Mg3ZnO4 (P4/mmm), (110) surface, 4.2 Å film
functional: DFT (PBEsol)
surface energy: 0.93 J/m2